Relaxed structures from a DFT study of Cu on Ga's site in GaSb (F-43m)

They can include metastable forms and reference structures, such as a clean host or a free molecule. Learned potentials proposed many of the starting structures, and made any amorphous part.

A periodic cell (CuGa127Sb128, charge -2), relaxed in r2SCAN:
256
Lattice="-12.2643 12.2643 12.2643 12.2643 -12.2643 12.2643 12.2643 12.2643 -12.2643" pbc="T T T"
Ga 12.261 12.257 -9.203
Sb 7.666 10.719 -7.667
Sb 13.792 10.723 -7.667
Sb 10.729 13.793 -7.667
Ga 6.125 9.194 -6.126
Ga 12.246 9.178 -6.149
Ga 9.193 12.257 -6.134
Ga 6.134 15.333 -6.135
Sb 7.666 7.664 -4.6
Sb 13.789 7.658 -4.606
Sb 4.595 10.734 -4.596
Sb 10.728 10.723 -4.603
Sb 7.664 13.796 -4.599
Sb 4.602 16.866 -4.603
Ga 3.066 3.076 -3.067
Ga 6.125 6.138 -3.071
Ga 12.246 6.115 -3.086
Ga 18.389 6.127 -3.071
Ga 3.057 9.206 -3.058
Ga 9.187 9.197 -3.067
Ga 15.321 9.19 -3.074
Ga 6.125 12.269 -3.06
Ga 12.259 12.258 -3.071
Ga 3.064 15.341 -3.065
Sb 16.866 1.531 -1.529
Sb 1.528 4.601 -1.529
Sb 7.666 4.598 -1.545
Sb 13.792 4.597 -1.541
Sb 4.595 7.668 -1.53
Sb 10.728 7.661 -1.541
Sb 16.859 7.662 -1.536
Sb 1.525 10.739 -1.525
Sb 7.662 10.735 -1.529
Sb 13.794 10.728 -1.536
Sb 4.59 13.799 -1.528
Sb 1.531 16.861 -1.532
Ga 3.071 0.004 -0.006
Ga 15.335 -0.007 0.005
Ga -0.003 3.068 0.003
Ga 6.133 3.07 -0.007
Ga 12.261 3.062 -0.007
Ga 18.398 3.063 0.003
Ga 3.06 6.139 0.005
Ga 9.193 6.13 -0.007
Ga 15.324 6.127 -0.006
Ga -0.018 9.218 0.017
Ga 6.125 9.204 0.005
Ga 12.259 9.193 -0.006
Ga 3.045 12.281 0.017
Ga 9.195 12.267 0.003
Ga 6.124 15.335 0.002
Ga -0.036 15.39 0.036
Ga 3.061 18.402 -0.006
Ga 0.005 21.458 -0.006
Sb 4.602 -1.529 1.531
Sb 10.731 -1.533 1.532
Sb 1.532 1.531 1.532
Sb 7.666 1.535 1.529
Sb 13.796 1.532 1.532
Sb 19.931 1.529 1.535
Sb -1.536 4.603 1.535
Sb 4.598 4.6 1.532
Sb 10.728 4.597 1.529
Sb 16.863 4.6 1.532
Sb 1.528 7.673 1.535
Sb 7.664 7.665 1.532
Sb 13.793 7.661 1.531
Sb 4.59 10.736 1.535
Sb 10.732 10.731 1.532
Sb -1.539 10.764 1.538
Sb 1.499 13.802 1.538
Sb 7.66 13.799 1.535
Sb 4.587 16.862 1.535
Sb 1.532 19.929 1.535
Sb -1.535 22.984 1.535
Sb -1.613 16.784 1.612
Ga -0.036 18.361 3.007
Ga 9.197 -3.066 3.066
Ga 15.331 -3.067 3.077
Ga 6.134 0.003 3.064
Ga 12.261 0.003 3.069
Ga 18.398 -0.008 3.071
Ga -3.067 3.066 3.066
Ga 3.065 3.066 3.066
Ga 9.197 3.066 3.066
Ga 15.33 3.066 3.066
Ga -0.003 6.139 3.071
Ga 6.134 6.129 3.069
Ga 12.261 6.129 3.064
Ga -3.067 9.226 3.066
Ga 3.064 9.199 3.077
Ga 9.197 9.198 3.066
Ga -0.036 12.3 3.126
Ga 6.124 12.266 3.071
Cu -3.067 15.33 3.066
Ga 3.037 15.33 3.066
Ga 6.124 18.394 3.062
Ga -3.067 21.435 3.066
Ga 3.064 21.462 3.056
Sb -1.613 13.876 4.52
Sb -4.521 16.784 4.52
Sb 10.732 -4.599 4.6
Sb 7.664 -1.533 4.601
Sb 13.793 -1.529 4.602
Sb 4.598 1.532 4.601
Sb 10.728 1.535 4.603
Sb 16.863 1.531 4.6
Sb -4.598 4.603 4.597
Sb 1.532 4.6 4.6
Sb 7.666 4.597 4.603
Sb 13.796 4.6 4.601
Sb -1.535 7.677 4.598
Sb 4.602 7.661 4.602
Sb 10.731 7.665 4.601
Sb 1.532 10.732 4.597
Sb 7.663 10.731 4.6
Sb -4.595 10.764 4.594
Sb 4.587 13.799 4.598
Sb 1.499 16.858 4.594
Sb 7.66 16.861 4.597
Sb -1.539 19.896 4.594
Sb 4.59 19.925 4.597
Ga 15.334 -6.126 6.138
Ga 6.125 -3.072 6.128
Ga 12.259 -3.061 6.139
Ga 3.06 -0.007 6.128
Ga 9.193 0.002 6.14
Ga 15.324 0.004 6.139
Ga -0.003 3.063 6.13
Ga 6.133 3.062 6.14
Ga 12.261 3.07 6.14
Ga -3.062 6.139 6.13
Ga 3.071 6.127 6.139
Ga 9.202 6.13 6.14
Ga 15.335 6.139 6.128
Ga -6.116 9.218 6.115
Ga 0.005 9.203 6.138
Ga 6.136 9.193 6.139
Ga 12.27 9.204 6.128
Ga -3.008 12.3 6.097
Ga 3.061 12.258 6.138
Ga 9.2 12.267 6.13
Ga -0.036 15.271 6.097
Ga 6.124 15.326 6.13
Ga -6.097 15.39 6.097
Ga -3.126 18.361 6.097
Ga 3.045 18.379 6.115
Sb -4.595 13.802 7.632
Sb -1.539 16.858 7.632
Sb 10.732 -7.665 7.665
Sb 7.662 -4.603 7.662
Sb 13.794 -4.596 7.669
Sb 4.595 -1.537 7.662
Sb 10.728 -1.529 7.673
Sb 1.528 1.531 7.662
Sb 7.666 1.534 7.677
Sb 13.792 1.535 7.673
Sb -1.533 4.6 7.665
Sb 4.603 4.597 7.673
Sb 10.729 4.598 7.677
Sb -4.598 7.673 7.661
Sb 1.536 7.662 7.669
Sb 7.667 7.661 7.673
Sb 13.8 7.668 7.662
Sb -7.658 10.739 7.658
Sb -1.536 10.732 7.665
Sb 4.601 10.728 7.669
Sb 10.733 10.735 7.662
Sb 1.532 13.799 7.665
Sb 7.663 13.796 7.665
Sb -7.665 16.861 7.665
Sb 4.59 16.861 7.661
Ga 9.197 -9.198 9.198
Ga 12.259 -6.126 9.204
Ga 9.187 -3.065 9.199
Ga 6.125 -0.006 9.203
Ga 12.246 0.017 9.219
Ga -3.067 3.066 9.198
Ga 3.066 3.056 9.199
Ga 9.197 3.066 9.226
Ga -6.128 6.139 9.193
Ga 0.006 6.127 9.204
Ga 6.148 6.115 9.219
Ga 12.27 6.138 9.203
Ga -9.191 9.206 9.19
Ga -3.057 9.199 9.198
Ga 3.074 9.19 9.207
Ga 9.208 9.197 9.199
Ga -6.116 12.281 9.178
Ga 0.005 12.258 9.194
Ga 6.136 12.258 9.204
Ga -3.067 15.33 9.171
Ga 3.064 15.32 9.198
Sb 10.731 -10.733 10.732
Sb 7.664 -7.664 10.732
Sb 10.728 -4.591 10.736
Sb 7.666 -1.532 10.732
Sb -1.532 1.532 10.732
Sb 4.599 1.535 10.732
Sb -4.601 4.6 10.732
Sb 1.54 4.597 10.736
Sb -7.663 7.668 10.728
Sb -1.532 7.661 10.735
Sb 4.606 7.658 10.739
Sb 10.729 7.664 10.732
Sb -10.729 10.734 10.728
Sb -4.598 10.736 10.723
Sb 1.536 10.728 10.734
Sb 7.667 10.723 10.736
Sb -7.661 13.799 10.723
Sb -1.535 13.799 10.72
Sb 10.726 1.538 10.765
Sb 7.669 4.594 10.765
Ga 9.193 -6.125 12.267
Ga 6.125 -3.062 12.258
Ga 3.07 -0.006 12.258
Ga 9.138 0.035 12.3
Ga 6.167 3.007 12.3
Ga 0.007 3.062 12.267
Ga -3.064 6.129 12.267
Ga 3.086 6.115 12.282
Ga 9.257 6.096 12.3
Ga -6.128 9.204 12.258
Ga 0.006 9.193 12.269
Ga 6.149 9.178 12.282
Ga -3.062 12.266 12.257
Ga 9.202 12.257 12.267
Sb 7.666 -4.587 13.799
Sb 4.599 -1.533 13.799
Sb 1.544 1.534 13.799
Sb -1.53 4.597 13.8
Sb 4.631 4.594 13.802
Sb 7.669 7.632 13.802
Sb -4.601 7.665 13.797
Sb 1.54 7.661 13.8
Sb 4.603 10.723 13.8
Sb 7.744 1.612 13.877
Ga 6.133 -6.125 15.326
Ga 3.066 -3.065 15.32
Ga 0.007 0.002 15.326
Ga 6.167 0.035 15.271
Ga -3.067 3.066 15.331
Ga 3.093 3.066 15.331
Ga 0.007 6.13 15.335
Ga 6.167 6.096 15.39
Sb 4.603 -4.591 16.861
Sb 1.54 -1.529 16.861
Sb -1.53 1.535 16.862
Sb 4.631 1.538 16.859
Sb 1.544 4.598 16.862
Sb 4.599 7.664 16.862
Ga 3.086 0.017 18.38
Ga 0.007 3.07 18.395
Ga -3.069 6.129 18.394
Sb 1.54 1.535 19.925
Ga 0.006 0.004 21.457
